GGA-PBEsol predicts that HfZr2N [Cmmm, No. 65] has a calculated band-gap energy of 0.00 eV.
r²SCAN gives Ca2CuWO6 [C2/m, No. 12] a calculated band-gap energy of 0.90 eV.
DD-RSH-CAM gives coesite (SiO2) [C2/c, No. 15] (+2% biaxial strain in the (100) plane) a calculated band-gap energy of 10.28 eV. In the lab, unstrained SiO2 (hexagonal, P3121) shows a band gap of 8.9 eV (direct).
HSEsol gives Cs2TiF2I4 [C2/m, No. 12] (on the lattice of Cs2TiF2Br4) a calculated band-gap energy of 1.38 eV.
HSE predicts that NdCuPb [P63/mmc] (remark: not the ground state) has a calculated band-gap energy of 0.00 eV.
OFR2 predicts that Sr3BiO6 [R-3, No. 148] (-1% uniaxial strain along [0001]) has a calculated band-gap energy of 0.00 eV.
mTASK predicts that C2H6Hg [P21/c, No. 14] has a calculated band-gap energy of 6.16 eV.
HSE gives AlInS2 [R-3m, No. 166] a calculated band-gap energy of 0.00 eV.
GW (G0W0 from PBE) predicts that HfSn4S4Se6 [P3m1, No. 156] (+2% biaxial strain in the (0001) plane) has a calculated band-gap energy of 1.29 eV.
HSE gives CsMg2Cu2As3 [Pmmm, No. 47] (at 1 GPa) a calculated band-gap energy of 0.00 eV.
HSE gives Ti5Ga [Cmmm, No. 65] (on the lattice of Ti5Sn) a calculated band-gap energy of 0.00 eV.
HISS gives FePdNi [C2/m] a calculated band-gap energy of 0.00 eV.